First-principles data

compound  symmetry  system  method  result
Co4NbTi5  #123  -  r2SCAN  states at the Fermi level 0.66 per eV per atom
SnPt6La2Si  #59  -  r2SCAN  states at the Fermi level 0.53 per eV per atom
V12O29  #2  -  r²SCAN+U  mean electron mass 2.60 electron masses
Ga4Ir2NiSr  #166  iridium-193 Mössbauer spectra  r2SCAN  isomer shift against Ir metal (Ir) 0.24 mm/s